Calculated properties

When the initial uptake of (1-ethyl-1,4-cyclohexadiene)(ethylbenzene)ruthenium with no inhibitor on clean Ru(0001) vs. amorphous TiO2 with 4.1 OH/nm² (P_prec = 10 Pa) is calculated with transition-state theory on optB88-vdW//r2SCAN+rVV10 (no better than guessing on published processes) (remark: r2SCAN+rVV10 missed its lab check on sticking probabilities; first steps on ideal surfaces, not a film's selectivity; one patch of a glass that a learned potential made; the limits are for a further step that takes 1 s or no time; this approach missed its lab check on selectivity; uptake on Ru(0001) may be too high; uptake on TiO2 is rough), the lower limit of log10 of the uptake rate on Ru(0001) over that on TiO2 (250 °C) is 0.0, the lower limit of log10 of the uptake rate on Ru(0001) over that on TiO2 (350 °C) is 0.3, the upper limit of log10 of the uptake rate on Ru(0001) over that on TiO2 (250 °C) is 4.2 and the upper limit of log10 of the uptake rate on Ru(0001) over that on TiO2 (350 °C) is 5.8.